crystal, symmetry, functional, wavenumber of the lowest-lying optical phonon at the Brillouin zone centre (negative if imaginary) [cm^-1]
Bi4Sb2S3, P-3m1, HSE06+D3, -55.77
ZrIr2As2, I4/mmm, hybrid DFT (HSE06), 23.29
Mg3Zn3S2Se4, Cm, MACE-MPA-0 (machine-learned potential), 51.33
MgSrF2, R-3m, DFT (r2SCAN), -51.16